We ran HSE06-D3(BJ)//r²SCAN+rVV10 on the reaction SiH4(g) + H* → SiH3* + H2(g) (exchange with a surface group; the molecule's Si atom gives one of its own H atoms to the leaving group, and takes the surface's) at a surface Si atom at a step's edge on H-covered Si(001)-2×1 with unrebonded SB steps (4.73 nm² cell) (remark: not checked against measurements; a lower path may exist) and found that its activation energy with respect to the adsorbed reactant is 2.36 eV, its E_TS − E(separated reactants) is 2.09 eV, its reverse barrier height with respect to the products in their adsorbed state is 2.29 eV and its energetic span of the reaction path, desorption included (largest rise from any state to a later one) is 2.36 eV. When the reaction N-H* + Zr(NMe2)4 → N-Zr(NMe2)3* + HNMe2 (first ligand exchange) on α-cristobalite SiO2(101) slab bearing 4.9 NH2 groups per square nanometer of surface (1.63 nm² cell) is calculated with HSE06-D3(BJ)//r²SCAN+rVV10 (remark: r2SCAN+rVV10 missed its lab check on barriers; the surface is metastable, as it has a lower form), the activation energy with respect to the adsorbed reactant is 0.46 eV, the E_TS − E(separated reactants) is -0.57 eV, the reverse barrier height with respect to the products in their adsorbed state is 0.91 eV and the energetic span of the reaction path, desorption included (largest rise from any state to a later one) is 0.95 eV.